{"compound": "atomic nitrogen adsorbed on rhodium (111) with carbon preadsorbed at 4.0 atoms/nm²", "system": "simulation cell of 1.01 nm² in the surface plane", "method": "RPBE//rev-vdW-DF2", "remark": "the same calculation in rev-vdW-DF2 missed its lab check on clean surfaces", "ΔE_f [NH3(g)/H2(g) reference] [eV]": 1.20, "adsorption energy relative to that on the clean surface (positive = destabilized) [eV]": 0.43}
{"compound": "a-InGaZnO4 (cooled at 3 K/ps) with interstitial O", "system": "at a site where it rests at charge 0 as a peroxide ion, with O bonded to Zn at 2.08 Å, Ga at 2.20 Å, Zn at 2.21 Å, and O bonded to Ga at 1.93 Å, In at 2.20 Å, Fermi level at the conduction band minimum, against ½O2", "method": "DD-PBE0", "remark": "a learned potential made the glass; not checked against measurements, and a related check on crystals missed; a single hole may be bound too weakly; one site in one model", "ΔE_f (charge -1) [eV]": -0.40}